Simulation summary

Compound, Space group, Case, Theory, Result
Ga₂InP₃, P3m1, "+1.6% (0001) biaxial strain, out-of-plane dimension fixed", PET-MAD-S 1.6+D3(BJ) (machine-learned potential), "energy relative to the unstrained cell 6.155 meV/atom; mean in-plane stress, positive in tension 2.742 GPa"
Pt₈Co, I4/mmm, (001) plane strained biaxially by +0.75%, MEAM (force field), "energy relative to the unstrained cell 1.179 meV/atom; mean in-plane stress, positive in tension 1.676 GPa"
BaGeAs2O8, C2/m, -0.5% biaxial strain in the (001) plane, SevenNet-l3i5+D3(BJ) (machine-learned potential), "energy relative to the unstrained cell 0.368 meV/atom; mean in-plane stress, positive in tension -0.837 GPa"
Mo₂WS₄Te₂, Cm, -1% uniaxial deformation along [010], rVV10, "energy relative to the unstrained cell 1.091 meV/atom; uniaxial stress, positive in tension -1.647 GPa"
PdLiKCl₆, P312, (112̄0) plane strained biaxially by -2.4%, mBEEF, "energy relative to the unstrained cell 3.461 meV/atom; mean in-plane stress, positive in tension -0.718 GPa"
zinc-blende AlAs, F-43m, -0.75% biaxial strain in the (110) plane, GFN1-xTB (tight binding), "energy relative to the unstrained cell 0.888 meV/atom; mean in-plane stress, positive in tension -0.888 GPa"
B₂NP, P4̄m2, (001) plane strained biaxially by -1%, WC, "energy relative to the unstrained cell 2.749 meV/atom; mean in-plane stress, positive in tension -5.178 GPa"
In₂CuAgSe₄, I4̄, shear strain of +4.5% between the [001] and [100] directions, r2SCAN+D3(BJ)-ATM+SOC, energy relative to the unstrained cell 4.036 meV/atom; shear stress 1.115 GPa
Zn₃Cd₂O₅, Cm, +1.2% uniaxial deformation along [100], r²SCAN, "energy relative to the unstrained cell 0.708 meV/atom; uniaxial stress, positive in tension 1.433 GPa"
hexagonal La₂O₃, P3̄m1, +1.5% uniaxial deformation along [112̄0], optB88-vdW, "energy relative to the unstrained cell 1.092 meV/atom; uniaxial stress, positive in tension 1.395 GPa"
MgCdSTe, Pmm2, -3% biaxial strain in the (001) plane, PBEsol, "energy relative to the unstrained cell 7.297 meV/atom; mean in-plane stress, positive in tension -1.395 GPa"
ZrNiO₃, R3̄, "+1.5% (101̄0) biaxial strain, out-of-plane dimension fixed", rigid-ion Morse (force field), "energy relative to the unstrained cell 5.634 meV/atom; mean in-plane stress, positive in tension 4.904 GPa"
SnSi3, Imm2, +1.6% uniaxial strain along [001], r²SCAN, "energy relative to the unstrained cell 2.545 meV/atom; uniaxial stress, positive in tension 2.182 GPa"
SnGeSi₆, Pm, shear strain of +2.25% between the [100] and [001] directions, GFN1-xTB (tight binding), energy relative to the unstrained cell 1.059 meV/atom; shear stress 0.652 GPa
cinnabar-phase CdTe, -, "+1% strain along [11̄00], no Poisson relaxation", Stillinger-Weber (force field), "energy relative to the unstrained cell 0.370 meV/atom; uniaxial stress, positive in tension 0.364 GPa"
orthorhombic SnCd₂O₄, -, shear strain of +2.4% between the [001] and [010] directions, r²SCAN, energy relative to the unstrained cell 1.353 meV/atom; shear stress 1.420 GPa
B₂PSb, P4̄m2, shear strain of +2.25% between the [110] and [001] directions, LDA, energy relative to the unstrained cell 2.984 meV/atom; shear stress 3.001 GPa
MgScTiCSn, Pmmm, "+2.25% strain along [010], no Poisson relaxation", MACE-MPA-0 (machine-learned potential), "energy relative to the unstrained cell 3.924 meV/atom; uniaxial stress, positive in tension 3.142 GPa"
CdThNAs, R3̄m, +0.75% uniaxial deformation along [112̄0], SevenNet-0+D3(BJ) (machine-learned potential), "energy relative to the unstrained cell 0.285 meV/atom; uniaxial stress, positive in tension 0.597 GPa"
Pt₂Te, P6₃/mmc, +3% uniaxial deformation along [11̄00], CHGNet 0.3.0 (machine-learned potential), "energy relative to the unstrained cell 2.827 meV/atom; uniaxial stress, positive in tension 1.432 GPa"
In₃CuSb₂Te₂, P4̄m2, -3% uniaxial deformation along [100], PBEsol, "energy relative to the unstrained cell 5.033 meV/atom; uniaxial stress, positive in tension -1.693 GPa"
CaCu₂GeTe₄, I4̄2m, "-2.4% (100) biaxial strain, out-of-plane dimension fixed", r²SCAN, "energy relative to the unstrained cell 10.51 meV/atom; mean in-plane stress, positive in tension -2.420 GPa"
CdZnP₄, Pc, shear strain of +3% between the [010] and [001] directions, r²SCAN, energy relative to the unstrained cell 2.300 meV/atom; shear stress 1.145 GPa
AgYSeS, P3m1, (0001) plane strained biaxially by -1%, PBEsol, "energy relative to the unstrained cell 1.583 meV/atom; mean in-plane stress, positive in tension -1.077 GPa"